DFT results

## C4Br4S3 (space group P-1, triclinic), at 2 GPa
HSE06+D3 results
unit-cell parameter a: 7.523 angstrom
length of lattice vector b: 7.973 angstrom
lattice constant c: 8.714 angstrom
mass per unit volume: 3.337 g/cm3
mean NN distance: 1.703 angstrom
d_min(S–first shell): 1.704 angstrom

## Pt2Ag5Au5 (space group Pmmm), +1% uniaxial strain along [010]
MS-B86bl results
DOS within ~0.4 eV of EF: 0.387 states/eV per atom

## InGaNAs (space group Cm)
DFT-PBEsol results
formation energy: -0.06 eV atom⁻¹

## GdCoGe3 (space group I4mm, tetragonal), using the LaCoGe3 cell parameters
hybrid DFT (HSE06) results
DOS within ~0.2 eV of EF: 0.256 states/eV per atom
spin polarization near the Fermi level: -7.62 %
maximum site-projected spin moment: 7.123 μB

## Mn2Pd3Ag4Au2 (space group C2/m, monoclinic), in the ferromagnetic phase
AM05 results
calculated VBM–CBM gap: 0.00 eV

## Ta2W6NbCr (space group Amm2)
MACE-MPA-0 (machine-learned potential) results
lowest zone-centre optic mode frequency (negative when imaginary): 70.21 cm-1

## Hf3TiTa4Si4 (space group Amm2, orthorhombic), uniaxial strain ε = -3% along [010]
TPSS results
calculated VBM–CBM gap: 0.00 eV

## C10H6Cl2N2S2 (space group P-1, triclinic), at 4 GPa
r2SCAN+D3(BJ) results
unit-cell parameter a: 5.690 angstrom
length of lattice vector b: 6.756 angstrom
lattice constant c: 12.19 angstrom
mass per unit volume: 2.100 g/cm3
mean NN distance: 1.298 angstrom
d_min(N–first shell): 1.294 angstrom

## TeSeO4 (space group Ima2, orthorhombic)
DFT (r2SCAN) results
longest Te–X distance (X = first-shell neighbor): 2.225 angstrom

## Pb2Cd2S3Te (space group Amm2)
hybrid DFT (HSE06) results
formation energy: -0.47 eV atom⁻¹

## Mo4IrRhCo2 (space group P4/mmm, tetragonal)
LDA (VWN) results
calculated VBM–CBM gap: 0.00 eV

## TiPt2Se5Te (space group P3m1, trigonal)
r2SCAN+rVV10 results
remark: without LO-TO splitting
highest phonon wavenumber at q = 0 (without LO–TO splitting): 293 cm-1

## Y3Au2Cu3 (space group P-62m, hexagonal)
PET-OMat-S (machine-learned potential) results
volume: 20.8 A^3/atom

## CdGe2O5 (space group P-1)
r2SCAN+rVV10 results
remark: doubtful
mh* (harmonic average over directions): 4.165 m0

## Mg2Hg3Zn2S7 (space group R3m, rhombohedral)
hybrid DFT (HSE06) results
calculated VBM–CBM gap: 1.50 eV

## ScY2Ga2N5 (space group Imm2), on the lattice of ScIn2Ga2N5
hybrid DFT (HSE06) results
calculated VBM–CBM gap: 2.49 eV